First-principles data

| Crystal | Space group | System | Functional | Formation energy in BEEF-vdW [eV per atom] | Spread of the formation energy over BEEF-vdW's ensemble [eV per atom] | Spread of the energy above the mixture of its competing phases [meV per atom] | Share of the ensemble in which it lies below the mixture of its competing phases [%] |
|---|---|---|---|---|---|---|---|
| SrCuGe3 | I4mm | compare: mixture | BEEF-vdW | -0.301 | 0.093 | 61 | 32 |
| MoZn7 intermetallic | Fm-3m | compare: mixture | BEEF-vdW | -0.008 | 0.026 | 13 | 28 |